Compound, Space group, Case, Theory, Remark, Result, experiment
Pt, -, "(111) thin film, approximately 9 Å thick, with Ni on the outermost Pt sites", PBEsol, -, total magnetic moment per atom 0.59 μ_B/atom, -
CoAlCl₆, -, "Ge(Co) in a sheet, 1 out of 4", HISS, "doubtful: the run may have ended in a false, metastable or unconverged electronic or spin state", ionization potential (IP) 8.11 eV, -
HfFe₄Pt, F4̄3m, "Ta(Hf), 1 out of 4", WC, doubtful: it includes the strain energy of another functional's geometry, substitution energy E_sub 0.46 eV, -
In3AlN3P, Cm, "(010) surface, 10.7 Å film", HSEsol, -, calculated Eg^dir 1.028 eV, -
K₃HfTa₂O₉, P3̄m1, "Ru(Ta), 1 out of 6", PET-OMAD-S (machine-learned potential), -, substitution energy E_sub 6.04 eV, -
Ba8AuN2, P-1, -, r2SCAN, -, N(E) within ~0.4 eV of EF 0.842 states/eV per atom, -
CaPb4S5, I4/m, "neutral Pb interstitial, 30-atom cell", r2SCAN0, -, calculated largest energy gap near the Fermi level 1.417 eV; calculated occupied-unoccupied gap 1.417 eV, -
stannite Cu₂HgSnSe₄, I4̄2m, -, HSE06, -, calculated largest energy gap near the Fermi level 0.303 eV; calculated occupied-unoccupied gap 0.303 eV, "band gap = 0.17 eV (stannite, 300 K, direct)"
Y₂CrAgC, P4/mmm, "neutral V(Cr), 30-atom simulation cell", r2SCAN, -, mean radial displacement of the defect's first coordination shell (positive outward) 0.138 Å; maximum displacement of a host atom from its unrelaxed position 0.138 Å, -
Pd₉Sn₂Bi, P4/mmm, "Pb(Sn), 1 out of 4", r2SCAN, -, substitution energy E_sub 0.73 eV, -
Sr₄PbS₅, I4/mmm, -, r2SCANh, -, calculated largest energy gap near the Fermi level 2.169 eV; calculated occupied-unoccupied gap 2.169 eV, -
Ti4Nb3N7, C2/m, "neutral Nb vacancy (site 2 of 2), 42-atom cell, from the pure elements", r2SCAN, -, formation energy 1.09 eV, -